Calculated properties

r²SCAN run on Sb3O7F (Cmmm), (010) surface, top layer Sb, then O finished: work function = 6.85 eV
r²SCAN run on InCuPt2 (P4/mmm), (001) surface, top layer a half layer of CuIn, then 2 Pt finished: work function = 4.38 eV